(10-10) surface of GaN with one NH<sub>2</sub> group on each outermost gallium atom and one hydrogen atom on each outermost nitrogen atom, reaction N-H* + Ti(NMe2)4 → N-Ti(NMe2)3* + HNMe2 (first ligand exchange), 0.99 nm² surface cell
functional: rev-vdW-DF2//r²SCAN+rVV10
remark: r2SCAN+rVV10 missed its lab check on barriers
energy barrier relative to the adsorbed reactants: 0.82 eV
energy of the activated complex with the isolated reactants taken as zero: 0.17 eV
reverse barrier from the adsorbed products: 0.29 eV

α-cristobalite SiO2(101) with 4.9 single silanols per nm², reaction O-H* + POCl3 → O-POCl2* + HCl (first ligand exchange), 1.63 nm² cell
functional: r²SCAN+rVV10
remark: this method missed its lab check on barriers
energy barrier relative to the adsorbed reactants: 1.57 eV
energy of the activated complex with the isolated reactants taken as zero: 0.89 eV
reverse barrier from the adsorbed products: 2.13 eV

amorphous InGaZnO<sub>4</sub> surface with 6.9 OH groups per square nanometer, reaction O-H* + SiH2I2 → O-SiH2I* + HI (first ligand exchange), 1.16 nm² surface cell
functional: RPBE//r²SCAN+rVV10
remark: r2SCAN+rVV10 missed its lab check on barriers; a higher saddle may lie on the way; one patch of a glass that a learned potential made; the saddle covers only part of the step
activation barrier, largest rise from a minimum to a saddle: 0.73 eV
energy of the activated complex with the isolated reactants taken as zero: 0.92 eV
reverse barrier from an intermediate: 1.55 eV
overall activation energy (maximum energy increase from any state to any later state, including desorption): 0.92 eV

α-AlF3(01-12) at its fivefold site, ligand transfer F* + SiCl4 → Cl* + SiFCl3, which hands Cl to a top Al atom (originally bonded to 5 F; already with 1 Cl in place of as many F), 1.92 nm² cell
functional: rev-vdW-DF2//r²SCAN+rVV10
remark: r2SCAN+rVV10 missed its lab check on barriers; other bonds change too; the barrier may be largely the molecule's release from another site
activation barrier relative to the adsorbed state: 0.62 eV
relative energy of the transition state, with the separated reactants as zero: 0.10 eV
reverse barrier from the adsorbed products: 0.11 eV

fluorinated α-Al<sub>2</sub>O<sub>3</sub>(0001) with 10.2 F/nm², ligand transfer F* + SiHCl(CH3)2 → H* + SiFCl(CH3)2, which hands H to a top Al atom (originally bonded to 2 O and 2 F), surface unit cell of 1.37 nm²
functional: rev-vdW-DF2//r²SCAN+rVV10
remark: r2SCAN+rVV10 missed its lab check on barriers; the starting site has a lower form
activation barrier relative to the adsorbed state: 0.70 eV
relative energy of the transition state, with the separated reactants as zero: 0.32 eV
reverse barrier from the adsorbed products: 0.50 eV

amorphous Si<sub>3</sub>N<sub>4</sub> substrate covered with NH<sub>2</sub> at 4.3 per nm² and NH at 4.3 per nm², etch step (*N)2(*NH)Si(NH2) + HF(g) + H2O(g) → (*N)(*NH)SiF(NH2) + *NH + H2O(g) (HF breaking the Si-N back bond (to *N), with H2O as the proton's relay), scission of the 1.81 Å bond at the Si with starting Si-N bonds of 1.71, 1.71, 1.81 and 1.85 Å, in-plane cell area 1.16 nm²
functional: r²SCAN+rVV10
remark: this method missed its lab check on barriers; a lower path may exist; its edge-sharing tetrahedra may be unusually reactive; one patch of a glass that a learned potential made; one site of one small amorphous model; the surface is metastable, as it has a lower form
activation barrier relative to the adsorbed reactants: 1.38 eV
transition-state energy minus the sum of the isolated reactant energies: -0.37 eV
reverse barrier from the adsorbed products: 1.44 eV

clean silicon (001) surface with a 2×1 reconstruction, reaction SnH4(g) → SnH3* + H* (dissociative adsorption) at neighbouring atoms of two dimers in one row (bare Ge and bare Ge), surface cell area 2.36 nm²
functional: rev-vdW-DF2//r²SCAN+rVV10
remark: r2SCAN+rVV10 missed its lab check on barriers; a barrierless path may exist; a state with two lone dangling bonds may have a lower, spin-polarized form
activation barrier relative to the adsorbed state: 0.35 eV

H-terminated diamond(110), reaction SiH3(g) + H* → SiH4(g) (abstraction by a radical) at a surface C atom, surface cell area 1.07 nm²
functional: r²SCAN+rVV10
remark: this method missed its lab check on barriers
activation barrier relative to the adsorbed state: 0.51 eV
ΔE‡ measured from the infinitely separated reactants: 0.28 eV
reverse barrier from the adsorbed products: 0.34 eV
overall activation energy, largest rise from any state to a later one, with desorption included: 0.51 eV

Ge(100)-(2×1) with 0.5 ML SH and 0.5 ML H, one of each per dimer, every SH on the same side of the dimer row, reaction S-H* + ZnEt2 → S-ZnEt* + C2H6 (first ligand exchange), surface cell area 1.28 nm²
functional: RPBE//r²SCAN+rVV10
remark: r2SCAN+rVV10 missed its lab check on barriers
activation barrier relative to the adsorbed state: 0.44 eV
ΔE‡ measured from the infinitely separated reactants: 0.90 eV
reverse barrier from the adsorbed products: 1.93 eV
overall activation energy, largest rise from any state to a later one, with desorption included: 0.90 eV

Si(100)-(2×1), with one Cl on each dimer atom, etch step (*Si)2SiCl2 + Br(g) → (*Si)SiBrCl2 + *Si• (Br• breaking the Si-Si back bond; once the site has reacted with 1 Cl2), 1.18 nm² cell
functional: HSE06-D3(BJ)//r²SCAN+rVV10 with a CCSD(T) cluster correction
remark: this method missed its lab check on barriers; includes the strain of a crowded layer; semilocal DFT tends to lower or remove radicals' barriers; the path was followed in a higher electronic state
activation barrier relative to the adsorbed state: 0.31 eV
transition-state energy relative to the final state, E<sub>TS</sub> − E<sub>FS</sub>: 1.89 eV

tetragonal SrTiO<sub>3</sub>(001) (clean, TiO<sub>2</sub>-terminated), etch step PF3(g) → F (on 1 Ti) + PF2 (on 1 O and 1 Ti) (PF3 breaking its P-F bond), surface unit cell of 1.21 nm²
functional: HSE06-D3(BJ)//r²SCAN+rVV10
remark: not checked against measurements
activation barrier relative to the adsorbed state: 0.00 eV
relative energy of the transition state, with the separated reactants as zero: -0.64 eV
transition-state energy relative to the final state, E<sub>TS</sub> − E<sub>FS</sub>: 1.62 eV
overall barrier (largest rise from any state to a later one): 0.00 eV

otherwise H-terminated AlN(0001), reaction C2H5* + H* → C2H6(g) (recombinative desorption) at two neighbouring top atoms (Al-C2H5 and Al-H), three-quarters of the surface atoms H-terminated, A = 1.00 nm² per cell
functional: rev-vdW-DF2//r²SCAN+rVV10
remark: r2SCAN+rVV10 missed its lab check on barriers; the saddle covers only part of the step
barrier height: 2.52 eV
overall activation energy, largest rise from any state to a later one, with desorption included: 2.52 eV

clean (111)B surface of GaAs with 2×2 reconstruction, reaction CBr4(g) → CBr3* + Br* (dissociative adsorption) at two atoms of one trimer (bare As and bare As), surface cell area 1.66 nm²
functional: r²SCAN+rVV10
remark: this method missed its lab check on barriers; a structure isn't fully relaxed; the path was followed in a higher electronic state
activation barrier relative to the adsorbed state: 1.34 eV
ΔE‡ measured from the infinitely separated reactants: 0.79 eV
reverse barrier height E<sub>b</sub>,rev: 1.70 eV
overall energy barrier (largest rise from any state to a later one): 1.34 eV

otherwise adsorbate-free InP(110) surface, reaction AsH3(g) + CH3* → AsH2* + CH4(g) (exchange with a surface group; the molecule's H atom bonds to the surface group's C atom, and the rest of the molecule stays on the surface) at a surface In atom, H on an adjacent P, 1.47 nm² surface cell
functional: r²SCAN+rVV10
remark: not checked against measurements
activation barrier relative to the adsorbed state: 0.86 eV
ΔE‡ measured from the infinitely separated reactants: 0.16 eV
reverse barrier from the adsorbed products: 1.55 eV

bare InAs(110), reaction AsH2C(CH3)3(g) → AsHC(CH3)3* + H* (dissociative adsorption; AsHC(CH3)3 goes to the In atom and H to the As atom) at two bonded surface atoms (bare In and bare As), surface cell area 1.57 nm²
functional: r²SCAN+rVV10
remark: this method missed its lab check on barriers
activation barrier relative to the adsorbed state: 1.23 eV
ΔE‡ measured from the infinitely separated reactants: 0.29 eV
reverse barrier height E<sub>b</sub>,rev: 1.08 eV

bare GaSb(110), etch step *GaCl + HCl(g) → *GaCl-Cl + H (on 1 Sb) (HCl splitting its H-Cl bond; once the site has reacted with 1 HCl), 1.58 nm² cell
functional: HSE06-D3(BJ)//r²SCAN+rVV10
remark: not checked against measurements; a higher saddle may lie on the way; the saddle covers only a later part of the step
activation barrier relative to the adsorbed reactants: 0.38 eV
transition-state energy minus the sum of the isolated reactant energies: -0.29 eV